DFT results

r2SCAN meta-GGA gives Cr2Mn2SiB4 [Immm] (element: Si) a surface energy of the most stable facet and termination of 1.95 J/m^2, a work function Φ for the most stable facet and termination of 4.80 eV and a Si fraction of the lowest-energy surface in top view of 47 %.
r2SCAN meta-GGA predicts that Nb2Ni3Si [P4_332, cubic] has a mean atomic volume of 12.9 Å³/atom.
r2SCAN+rVV10 gives Ca2PBr [R-3m, rhombohedral] an E_f of -1.81 eV per atom.
r2SCAN meta-GGA gives Rb2K2Bi2Si2O7(CO3)2 [C2, monoclinic] a mass density of 4.53 g/cc, an energy above the convex hull of competing phases of 15 meV per atom and an atomization energy per atom of 5.06 eV per atom.
r2SCAN+U predicts that Mg2Ni2Ta2O9 [P-3c1, trigonal] has an E_f of -2.67 eV per atom.
r2SCAN+rVV10 gives Ba5Ti3O10(O2) [Cm, monoclinic] a mean atomic volume of 14.4 Å³/atom.
r2SCAN meta-GGA gives a (100) slab of Mg2Zr3N5 [Cmmm, orthorhombic] a surface formation energy of 1.36 J/m^2.
r2SCAN+rVV10 gives K2VTe3O12 [R-3m, rhombohedral] a mass density of 4.67 g/cc, an energy above the convex hull of competing phases of -1 meV per atom and an atomization energy per atom of 4.31 eV per atom.